DFT results

With r2SCAN meta-GGA, we obtain for the substitutional Al-S pair (both on Cu sites) in Cu (Fm-3m, no. 225) (108-site supercell, pair separation 5.13 Å, ideal site separation 5.05 Å, 1 common host neighbor) an excess relaxation volume of the pair over the two separated defects combined of -0.1 Å^3, a largest shift in position of any host atom of 0.04 Å, a Bader charge on Al of 1.77 e, a shortest aluminum-copper distance of 2.53 Å, a distance of the aluminum atom from its nominal lattice position of 0.02 Å and a Bader charge on S of -0.76 e.
With rev-vdW-DF2 on r²SCAN+rVV10 geometries, we obtain for the reaction P-O + H2O → P-OH + H-O of one molecule with one P-O bond in phosphosilicate glass (PSG) with P:Si = 1:8 (Si32P4O74 model) (site-averaged over 3 representative bonds) (remark: barely checked against measurements; the glass is a bond-switching model; probably about 0.2 eV too low, to judge by coupled cluster on molecules; the H passes by way of another atom; at some sites a higher saddle may lie on the way) a relative TS energy ΔETS (w.r.t. the gas-phase reactant and guest-free glass) of 1.35 eV.